DFT results

amorphous SiO2 with one OH group to six Si (modelled as Si36O75H6), one Kr atom, at one cell's bottleneck, in a ring of 7 Si and 7 O atoms, centred 2.16 Å from the nearest atom of the undisturbed glass, closest contact Kr to O 2.75 Å | r2SCAN on r2SCAN+rVV10 geometries (remark: not checked against measurements; the glass is a bond-switching model) | activation energy of permeability (peak of the lowest-barrier path across the glass, gas-phase reference): 1.62 eV | diffusion activation energy E$_D$ (maximum along the most favourable pathway through the glass, measured from the most stable site): 1.73 eV